Formula  System  Theory  Remark  Result
reaction Al(hfac)(CH3)* → Al(hfac)* + CH3* on Al-terminated θ-CuAl2(001)  hfac: hexafluoroacetylacetonate  rev-vdW-DF2  -  r(Al···C) of the scissile bond in the transition structure 2.51 Å; ν_imag of the transition state (magnitude, slab frozen) 103 cm⁻¹; Bader charge on the adsorbate in the transition state (net) -2.17 e; ΔZPE‡ (forward) 0.00 eV
cyclopentadienyl transfer from adsorbed Al(CH3CH(CH2)CH3)(Cp) to the Al/Ir-terminated IrAl(110) surface to leave adsorbed Al(CH3CH(CH2)CH3)  -  rev-vdW-DF2  the saddle is mainly another motion than the bond's breaking  r(Al···C) of the scissile bond in the transition structure 3.35 Å; ν_imag of the transition state (magnitude, slab frozen) 121 cm⁻¹; Bader charge on the adsorbate in the transition state (net) 0.71 e; ΔZPE‡ (forward) -0.03 eV
Al(C2H5)(CH3)* → Al(C2H5)* + CH3* on Al-terminated Al3Ta(110)  -  rev-vdW-DF2  the saddle has no imaginary mode on a rigid slab  r(Al···C) of the scissile bond in the transition structure 3.40 Å; Bader charge on the adsorbate in the transition state (net) -0.77 e; ΔZPE‡ (forward) 0.01 eV